silver fluorosulfate in P2$_1$, no. 4, n-type carriers
functional: r²SCAN+SOC
Seebeck coefficient α for a doping density of 1e+18/cm³ at 600 K: -503 uV/K
Seebeck coefficient α for a doping density of 1e+19/cm³ at 600 K: -307 uV/K
Seebeck coefficient α for a doping density of 1e+20/cm³ at 600 K: -130 uV/K

MoTiY₂O₈ in I4̄, No. 82, free carriers (electrons)
functional: r²SCAN+SOC
Seebeck coefficient α for a doping density of 1e+18/cm³ at 600 K: -764 uV/K
Seebeck coefficient α for a doping density of 1e+19/cm³ at 600 K: -566 uV/K
Seebeck coefficient α for a doping density of 1e+20/cm³ at 600 K: -368 uV/K
Seebeck coefficient α for a doping density of 1e+21/cm³ at 600 K: -172 uV/K